With r2SCAN+rVV10, we obtain for a random substitutional alloy of Zn₀.₆₂₉Cd₀.₃₇₁Se (No. 216) an energy of mixing of 11.1 meV atom⁻¹, a ΔH_mix/[x(1 − x)] of 0.095 eV per shared site, a ρ of 5.49 g/cc and a deviation from Vegard's law, (V − V_Vegard)/V_Vegard of -0.3 %.
With r²SCAN, we obtain for a random substitutional alloy of Co₂MnGe₀.₂₅Sn₀.₇₅ (No. 225) an energy of mixing of 9.5 meV atom⁻¹, a ΔH_mix/[x(1 − x)] of 0.203 eV per shared site, a total spin moment per atom of 1.28 μB/atom, a ρ of 9.12 g/cc and a deviation from Vegard's law, (V − V_Vegard)/V_Vegard of 0.1 %.
With r²SCAN, we obtain for a random substitutional alloy of CuBSSe (No. 122) an energy of mixing of 13.4 meV atom⁻¹, a ΔH_mix/[x(1 − x)] of 0.107 eV per shared site, a ρ of 4.99 g/cc and a deviation from Vegard's law, (V − V_Vegard)/V_Vegard of 0.0 %.
With r²SCAN, we obtain for a random alloy of Gd0.5Y0.5NbO4 (C2/c) an energy of mixing of 0.7 meV atom⁻¹, a ΔH_mix/[x(1 − x)] of 0.017 eV per shared site, a ρ of 6.20 g/cc and a deviation from Vegard's law, (V − V_Vegard)/V_Vegard of 0.0 %.
With r²SCAN, we obtain for a random alloy of Ca4Ir0.25Pt0.75O6 (R-3c) an energy of mixing of 0.4 meV atom⁻¹, a ΔH_mix/[x(1 − x)] of 0.026 eV per shared site, a total spin moment per atom of 0.02 μB/atom, a ρ of 5.33 g/cc and a deviation from Vegard's law, (V − V_Vegard)/V_Vegard of 0.0 %.
With r²SCAN, we obtain for a random substitutional alloy of Ti₅Ge₁.₅Si₁.₅ (No. 193) an energy of mixing of 0.0 meV atom⁻¹, a ΔH_mix/[x(1 − x)] of 0.000 eV per shared site, a ρ of 5.17 g/cc and a deviation from Vegard's law, (V − V_Vegard)/V_Vegard of 0.0 %.
Calculations on a random substitutional alloy of Ta₂V₀.₅Fe₀.₅O₆ (No. 136) with r2SCAN+U yield an energy of mixing of 0.0 meV atom⁻¹, a ΔH_mix/[x(1 − x)] of 0.002 eV per shared site, a total spin moment per atom of 0.00 μB/atom, a ρ of 8.12 g/cc and a deviation from Vegard's law, (V − V_Vegard)/V_Vegard of 0.0 %.
Calculations on a random substitutional alloy of Lu₀.₂₅Ti₀.₇₅B₂ (No. 191) with r²SCAN yield an energy of mixing of 42.2 meV atom⁻¹, a ΔH_mix/[x(1 − x)] of 0.675 eV per shared site, a ρ of 6.14 g/cc and a deviation from Vegard's law, (V − V_Vegard)/V_Vegard of 0.1 %.
With r2SCAN+rVV10, we obtain for a random substitutional alloy of ZnSnAs₁.₅Sb₀.₅ (No. 122) an energy of mixing of 14.6 meV atom⁻¹, a ΔH_mix/[x(1 − x)] of 0.155 eV per shared site, a ρ of 5.62 g/cc and a deviation from Vegard's law, (V − V_Vegard)/V_Vegard of 0.0 %.
With r²SCAN, we obtain for a random substitutional alloy of Ir₀.₃₆₇Ga₀.₆₃₃As (No. 216) an energy of mixing of 115.6 meV atom⁻¹, a ΔH_mix/[x(1 − x)] of 0.995 eV per shared site, a ρ of 7.20 g/cc and a deviation from Vegard's law, (V − V_Vegard)/V_Vegard of 0.0 %.
Calculations on a random alloy of Ir0.254Pt0.746 (Fm-3m) with r²SCAN yield an energy of mixing of 50.7 meV atom⁻¹, a ΔH_mix/[x(1 − x)] of 0.268 eV per shared site, a ρ of 21.5 g/cc and a deviation from Vegard's law, (V − V_Vegard)/V_Vegard of 0.0 %.
With r2SCAN+U, we obtain for a random substitutional alloy of Mn₀.₅Ni₀.₅MoO₄ (No. 13) an energy of mixing of 3.7 meV atom⁻¹, a ΔH_mix/[x(1 − x)] of 0.089 eV per shared site, a total spin moment per atom of 0.00 μB/atom, a ρ of 5.45 g/cc and a deviation from Vegard's law, (V − V_Vegard)/V_Vegard of -0.2 %.
With r²SCAN, we obtain for a random alloy of Fe0.5Ni0.5B (Cmcm) an energy of mixing of 16.0 meV atom⁻¹, a ΔH_mix/[x(1 − x)] of 0.128 eV per shared site, a total spin moment per atom of 0.41 μB/atom, a ρ of 7.11 g/cc and a deviation from Vegard's law, (V − V_Vegard)/V_Vegard of -0.3 %.
Calculations on a random substitutional alloy of CuGa₀.₆₃₃Sc₀.₃₆₇O₂ (No. 166) with r²SCAN yield an energy of mixing of 25.8 meV atom⁻¹, a ΔH_mix/[x(1 − x)] of 0.445 eV per shared site, a ρ of 5.61 g/cc and a deviation from Vegard's law, (V − V_Vegard)/V_Vegard of 0.1 %.
With r²SCAN, we obtain for a random substitutional alloy of Rh₀.₂₅Pd₀.₇₅Si (No. 62) an energy of mixing of -19.3 meV atom⁻¹, a ΔH_mix/[x(1 − x)] of -0.205 eV per shared site, a ρ of 7.66 g/cc and a deviation from Vegard's law, (V − V_Vegard)/V_Vegard of -0.1 %.
With r2SCAN+rVV10, we obtain for a random substitutional alloy of Ba₀.₅₀₉Pb₀.₄₉₁S (No. 225) an energy of mixing of 12.7 meV atom⁻¹, a ΔH_mix/[x(1 − x)] of 0.102 eV per shared site, a ρ of 5.71 g/cc and a deviation from Vegard's law, (V − V_Vegard)/V_Vegard of 0.8 %.